| compound | case | functional | remark | result |
|---|---|---|---|---|
| amorphous In-Ga oxide (In:Ga = 1:5) | O atom (bonded to 3 Ga; 2.91 Å from the defect) at an O vacancy (charge +2; the missing O was bonded to 1 In and 2 Ga; nearest metals Ga at 2.0 Å, In at 2.4 Å, Ga at 2.5 Å, Ga at 3.4 Å and Ga at 3.7 Å) | DFT-r2SCAN | not checked against measurements; a learned potential made the glass; the structure isn't a minimum in HSE06; includes a lasting rearrangement of the glass; without the cell's charged background, about 0.2 eV higher per unit of positive charge; with the core hole its sign may differ | initial-state O 1s binding-energy shift (relative to its element's mean in the defect-free film) 0.81 eV; initial-state O 1s binding-energy shift (relative to the same atom without the defect) 0.40 eV |
| amorphous Si3N4 with 4.3 NH2 and 4.3 NH per nm², carrying the product of Mo(C6H6)2 → Mo(C6H6)* + C6H6 | reaction Mo(C6H6)* + H2 → Mo(H2)* + C6H6 (with the co-reactant's H-H bond parted), 1.16 nm² cell | HSE06-D3(BJ)//r²SCAN+rVV10 | not checked against measurements; its edge-sharing tetrahedra may be unusually reactive; one patch of a glass that a learned potential made; the precursor's own reaction is doubtful; the slab has a lower form | reaction energy (from the separated reactants to the separated products) 2.43 eV |